Crystal; Space group; System; Theory; Result
Ge4SSeTe2; Pm, No. 6; -1% biaxial strain in the (010) plane; DFT (PBEsol); longest center-to-vertex distance in the Se coordination polyhedron 3.109 Å
SnPb2SSe2; Immm, No. 71; -1.5% uniaxial strain along [100]; DFT (PBEsol); "longest center-to-vertex distance in the Se coordination polyhedron 3.059 Å; mean ε_trans 0.491 %"
Zn3CdSe3Te; Cm, No. 8; -3.6% uniaxial strain along [010]; DFT (PBEsol); "longest center-to-vertex distance in the Se coordination polyhedron 2.597 Å; mean ε_trans 1.079 %"
NbInS2Se2; Pm, No. 6; +0.75% uniaxial strain along [001]; PBE+D3(BJ); "longest center-to-vertex distance in the Se coordination polyhedron 2.740 Å; mean ε_trans -0.057 %"
Mo4S3Se4Te; Pm, No. 6; +1% uniaxial strain along [010]; PBE+D3(BJ); "longest center-to-vertex distance in the Se coordination polyhedron 2.539 Å; mean ε_trans -0.189 %"
GeSc2SeTe3; Imm2, No. 44; -; r2SCAN meta-GGA; longest center-to-vertex distance in the Se coordination polyhedron 2.909 Å
NbSe2F; Amm2, No. 38; at 4 GPa; DFT (PBEsol); "longest center-to-vertex distance in the Se coordination polyhedron 2.475 Å; relative change in volume ΔV/V0 -8.088 %"
SnGe5Se6; Pm, No. 6; +0.5% biaxial strain in the (001) plane; DFT (PBEsol); "longest center-to-vertex distance in the Se coordination polyhedron 3.079 Å; relative change in the (001) interplanar spacing -0.052 %"
ordered SnS1.75Se0.25; Cm, No. 8; -1.5% biaxial strain in the (100) plane; PBE+D3(BJ); "longest center-to-vertex distance in the Se coordination polyhedron 2.681 Å; relative change in the (100) interplanar spacing 1.310 %"
PbSe (lead monoselenide); Cmcm, No. 63; at 1 GPa; rev-vdW-DF2; "longest center-to-vertex distance in the Se coordination polyhedron 3.078 Å; relative change in volume ΔV/V0 -2.619 %"
Bi3Se4Br; C2/m; +0.8% uniaxial strain along [010]; DFT (PBEsol); "longest center-to-vertex distance in the Se coordination polyhedron 2.843 Å; mean ε_trans -0.238 %"
MoTaTi2Se8; Pmm2, No. 25; +2.4% biaxial strain in the (010) plane; rev-vdW-DF2; "longest center-to-vertex distance in the Se coordination polyhedron 2.620 Å; relative change in the (010) interplanar spacing -1.238 %"
GaAlIn4Se3S3; Cm, No. 8; at 1.5 GPa; PBE+D3(BJ); "longest center-to-vertex distance in the Se coordination polyhedron 2.685 Å; relative change in volume ΔV/V0 -5.987 %"
NbTaSe3; P21/m, No. 11; at 4 GPa; DFT (PBE); "longest center-to-vertex distance in the Se coordination polyhedron 2.891 Å; relative change in volume ΔV/V0 -4.780 %"
AuCsSe; Cmcm, No. 63; -; DFT (PBEsol); longest center-to-vertex distance in the Se coordination polyhedron 2.423 Å
Zr3Se2S4; P-1, No. 2; -0.5% biaxial strain in the (001) plane; r²SCAN+D3(BJ); "longest center-to-vertex distance in the Se coordination polyhedron 2.687 Å; relative change in the (001) interplanar spacing 0.215 %"
V2GaAlSe8; C2, No. 5; +0.75% biaxial strain in the (001) plane; DFT (PBEsol); "longest center-to-vertex distance in the Se coordination polyhedron 2.429 Å; relative change in the (001) interplanar spacing -0.465 %"
GeSb2SeTe3; Imm2, No. 44; -; r2SCAN meta-GGA; longest center-to-vertex distance in the Se coordination polyhedron 2.430 Å
ordered Mo0.75W0.25Se2; Imm2, No. 44; -; PBE+D3(BJ); longest center-to-vertex distance in the Se coordination polyhedron 2.534 Å
Fe3Se4; C2/m; -1.6% biaxial strain in the (010) plane; DFT (PBEsol); longest center-to-vertex distance in the Se coordination polyhedron 2.509 Å
ZnMgCd2S2Se2; Fmm2, No. 42; -1.6% uniaxial strain along [010]; DFT (PBE); "longest center-to-vertex distance in the Se coordination polyhedron 2.655 Å; mean ε_trans 0.539 %"
Cu2SeBr2; Pmmm, No. 47; at 2 GPa; r²SCAN+D3(BJ); "longest center-to-vertex distance in the Se coordination polyhedron 2.348 Å; relative change in volume ΔV/V0 -9.032 %"
W2S3Se; Pmm2; -1% uniaxial strain along [001]; PBE+D3(BJ); "longest center-to-vertex distance in the Se coordination polyhedron 2.523 Å; mean ε_trans 0.172 %"
SnGe3Se2S2; Pm, No. 6; -1.5% biaxial strain in the (001) plane; rev-vdW-DF2; "longest center-to-vertex distance in the Se coordination polyhedron 3.164 Å; relative change in the (001) interplanar spacing 0.644 %"
Sn3HfSe8; Cmmm, No. 65; at 1 GPa; DFT (PBEsol); "longest center-to-vertex distance in the Se coordination polyhedron 3.103 Å; relative change in volume ΔV/V0 -1.580 %"
VOSe; Cmmm, No. 65; -; DFT (PBEsol); longest center-to-vertex distance in the Se coordination polyhedron 2.522 Å
SnMo3S4Se4; Pmm2, No. 25; -2.25% biaxial strain in the (010) plane; PBE+D3(BJ); "longest center-to-vertex distance in the Se coordination polyhedron 2.702 Å; relative change in the (010) interplanar spacing 1.656 %"
TaCu3Se2S2; Cmm2, No. 35; -; DFT (PBEsol); longest center-to-vertex distance in the Se coordination polyhedron 2.463 Å
Hg2Zn2S3Se; Pmm2, No. 25; +1.6% uniaxial strain along [100]; DFT (PBE); "longest center-to-vertex distance in the Se coordination polyhedron 2.675 Å; mean ε_trans -0.508 %"
SbVSe2Te2; P2/m, No. 10; -1% biaxial strain in the (100) plane; DFT (PBEsol); "longest center-to-vertex distance in the Se coordination polyhedron 2.756 Å; relative change in the (100) interplanar spacing 1.445 %"
Ge2Sb2Se2Te3; Cm; -1.5% biaxial strain in the (100) plane; DFT (PBEsol); "longest center-to-vertex distance in the Se coordination polyhedron 3.178 Å; relative change in the (100) interplanar spacing 0.454 %"
CdSeO3 (cadmium selenite); Pnma, No. 62; +0.8% biaxial strain in the (010) plane; DFT (PBEsol); "longest center-to-vertex distance in the Se coordination polyhedron 1.740 Å; relative change in the (010) interplanar spacing -0.987 %"